DFT results

monoclinic Mo<sub>2</sub>O<sub>3</sub>(PO<sub>4</sub>)<sub>2</sub> (space group Cm) / r2SCAN+U / crystallographic density D<sub>x</sub> 3.53 g/cm3 / ΔE vs. competing phases 18 meV per atom